[SevenNet-l3i5 (machine-learned potential)] monoclinic strontium hafnium titanium nitride (Sr2HfTiN4) in C2/m: shear modulus (Hill average) = 92.42 GPa, Young's modulus (Hill average) = 226.6 GPa
[PET-OMat-S (machine-learned potential)] W2Ru3 in R-3m: shear modulus (Hill average) = 107.8 GPa, Young's modulus (Hill average) = 286.1 GPa, elastic constant C11 = 429.3 GPa, elastic constant C12 = 208.8 GPa, elastic constant C13 = 180.2 GPa, elastic constant C33 = 482.5 GPa